Formula & Space group & System & Method & Volume [Å³ per atom] \\
\hline
cobalt nickel silicide (CoNiSi$_2$) & P4/mmm & - & DFT-PBEsol & 10.7 \\
AuAg$_2$In intermetallic & Fm$\bar{3}$m & - & WC & 18.0 \\
indium gallium arsenide (In$_2$GaAs$_3$) & P3m1 & - & PET-OMat-S (machine-learned potential) & 27.7 \\
Zr$_3$Sc intermetallic & Pm$\bar{3}$m & - & PET-MAD-S 1.6 (machine-learned potential) & 23.7 \\
HfSnTe4 & P-3m1 & - & rev-vdW-DF2 & 32.7 \\
NbAg7 & Im-3m & - & DFT-PBE & 18.0 \\
titanium niobium nitride (TiNbN$_2$) & P4/mmm & +1% [001] uniaxial strain & DFT-PBEsol & 10.0 \\
W3MoS5Se3 & Pm & at 2 GPa & rev-vdW-DF2 & 18.3 \\